Calculations on the (111) surface of AuCu3-type ScIn3 (space group Pm-3m) (5.1 Å film) with revPBE (remark: doubtful: it includes the strain energy of another functional's geometry) yield a surface energy γ of 0.56 J/m^2.
With LDA, we obtain for the (010) face of GeSiC (space group C2/m) (film thickness 6.9 Å) (remark: doubtful: it includes the strain energy of another functional's geometry) a surface energy γ of 1.45 J/m^2.
Calculations on the (11-20) face of β-Zr2N2S (film thickness 5.4 Å) with PET-OMAD-S (machine-learned potential) yield a surface energy γ of 1.57 J/m^2.
With PET-MAD-S 1.6 (machine-learned potential), we obtain for the (100) surface of orthorhombic NiGe (space group Pnma) (10.6 Å film) a surface energy γ of 1.88 J/m^2.
Calculations on the (100) surface of NaAlGe (space group P4/nmm) (10.5 Å film) with PBE+D3(BJ) (remark: doubtful: it includes the strain energy of another functional's geometry) yield a surface energy γ of 0.79 J/m^2.
Calculations on the (010) face of TiGeO4 (space group Cmmm) (film thickness 6.4 Å) with r²SCAN yield a surface energy γ of 0.85 J/m^2.
Calculations on the (001) face of Ta2WSi6 (space group C222) (film thickness 6.5 Å) with PBEsol yield a surface energy γ of 2.51 J/m^2.
With PET-OMat-S (machine-learned potential), we obtain for the (100) face of CuBiS2 (space group Pnma) (film thickness 15.4 Å) a surface energy γ of 0.32 J/m^2.